Calculated properties

At the r2SCAN+rVV10 level, Hf(NEtMe)4 adsorbed on bare bixbyite In2O3(111) (coverage 0.56 per nm², intact) shows a deformation energy of the surface of 0.64 eV, a deformation energy of the adsorbate of 1.91 eV, an interaction energy of the deformed adsorbate and surface of -5.71 eV and a nonlocal dispersion term of the adsorption energy of -1.23 eV. At the r2SCAN+rVV10 level, HBr on the (101) surface of α-cristobalite SiO$_{2}$ carrying 4.9 NH$_{2}$ groups per nm² (coverage 0.61 × 10¹⁴ cm⁻², molecular state) (remark: the surface is metastable, as it has a lower form; at best metastable, as a reacted form is lower in r2SCAN+rVV10) shows a deformation energy of the surface of 0.04 eV, a deformation energy of the adsorbate of 0.01 eV, an interaction energy of the deformed adsorbate and surface of -0.48 eV, a nonlocal dispersion term of the adsorption energy of -0.14 eV, a zero-point energy change on adsorption of 0.04 eV and a highest harmonic wavenumber of the adsorbate of 2270 cm-1. According to r2SCAN+rVV10, O$_{2}$ on β-Si$_{3}$N$_{4}$(0001) (6.0 Si-H/nm², 6.0 NH/nm²) (coverage 0.67 × 10¹⁴ cm⁻², molecular state) (remark: at best metastable, as a reacted form is lower in r2SCAN+rVV10; a bond of the surface opens) has a deformation energy of the surface of 2.43 eV, a deformation energy of the adsorbate of 2.22 eV, an interaction energy of the deformed adsorbate and surface of -6.49 eV, a nonlocal dispersion term of the adsorption energy of -0.16 eV, a zero-point energy change on adsorption of 0.07 eV and a highest harmonic wavenumber of the adsorbate of 967 cm-1. According to r2SCAN+rVV10, InMe3 adsorbed on TiN(111), with a full layer of F in the places of the next N (coverage 1.08 × 10¹⁴ cm⁻², molecular state) (remark: an idealized termination) has a deformation energy of the surface of 0.02 eV, a deformation energy of the adsorbate of 0.01 eV, an interaction energy of the deformed adsorbate and surface of -0.56 eV and a nonlocal dispersion term of the adsorption energy of -0.37 eV. According to r2SCAN+rVV10, MeOH adsorbed on hydroxylated monoclinic ZrO2(-111), with 2.3 terminal OH, 2.3 bridging OH and 2.3 H2O per nm² (coverage 0.75 × 10¹⁴ cm⁻², molecular state) has a deformation energy of the surface of 0.17 eV, a deformation energy of the adsorbate of 0.03 eV, an interaction energy of the deformed adsorbate and surface of -1.38 eV, a nonlocal dispersion term of the adsorption energy of -0.21 eV, a zero-point energy change on adsorption of 0.07 eV and a highest harmonic wavenumber of the adsorbate of 3588 cm-1.